formula  space group  case  theory  remark  electron effective mass m* [m₀]
GaAl3Ba2Se8  #6  -  vdW-DF-C09  -  0.60
C16H10CdN4O2  #2  -  rVV10  -  4.12
SnAg2BaSe3Te  #1  -  MS2  doubtful  0.44
wolframite-type WMgO4  #13  -  TM  -  2.00
ZnHg2PbTe4  #115  -  r²SCAN  -  0.16
AlGaCu2S4  #82  -  WC  -  0.20
palmierite-type Nb2Ba3O8  -  -1% equibiaxial strain in (0001)  r²SCAN  -  0.45
AlIn3GaN5  #160  -  r²SCAN  -  0.08
Fr2AsOF5  #107  under an applied pressure of 1.5 GPa  r²SCAN  -  0.67
CdBe4Se5  #156  -  r²SCAN  -  0.48
S  #15  under biaxial strain of +1.5% in the (100) plane, other dimensions fixed  r2SCAN+D3(BJ)  -  0.84
Al3Ga5Se5S3  #156  under an applied pressure of 1.5 GPa  r2SCAN+D3(BJ)  doubtful  0.58
Cd2HgZnTe4  Pm  -  PBEsol  -  0.03
Cu2InAlO4  P2/m  at 4.5 GPa  PBEsol  -  0.58
Ge2H4O2SSe  #7  under an applied pressure of 3 GPa  HSE06+D3  -  0.64
C18H10S4  P-1  at 2 GPa  SCC-DFTB+LJ (tight binding)  -  1.44